1. V3Ru3Ga2 in R3m, (11-20) surface, 10.5 Å film: vdW-DF3-opt2 vacuum work function 4.82 eV
2. KAs$_{4}$O$_{6}$Br in P6/mmm, neutral Cu$_\text{i}$, 36-atom simulation cell, with respect to the elemental phases: r²SCAN defect formation enthalpy ΔH$_{f}$ 2.64 eV
3. Sn6Ge3Si in Cm, neutral Sn vacancy (site 2 of 6), 30-atom cell: r²SCAN average outward displacement of the defect's nearest neighbors -0.504 angstrom, largest displacement of a host atom 0.597 angstrom
4. NiNbO4 in C2/m, (001) surface, 12.2 Å film: HSE (remark: doubtful) vacuum work function 6.96 eV
5. Fe$_{2}$ZnAl in I$\bar{4}$m2: GGA-PBEsol (remark: without LO-TO splitting) highest-frequency Γ mode without LO–TO splitting 336 cm⁻¹
6. InGa$_{5}$P$_{6}$ in P$\bar{4}$m2, neutral Ga$_\text{P}$ (site 2 of 3), cell size N$_{atoms}$ = 24: WC (remark: doubtful) calculated widest band gap in the vicinity of the Fermi level 0.251 eV
7. NbSe$_{2}$ in P6$_{3}$/mmc, Ge$_\text{Nb}$ (site 1 of 2), site fraction 1/12: rev-vdW-DF2 near-Fermi-level density of states (DOS, window half-width ≈ 0.4 eV) 0.606 states/eV per atom
8. Hg2Zn2S3Se in Pm: M05 calculated widest band gap in the vicinity of the Fermi level 2.559 eV, calculated energy gap between occupied and unoccupied states 2.559 eV